Q: What does rVV10 give for Sb4O4SeS (Pm) (remark: doubtful: the cell and its end members may not have kept one structure)?
A: The enthalpy of mixing ΔH_mix from the P21/m end members Sb2O2S and Sb2O2Se is 0.181 meV atom⁻¹.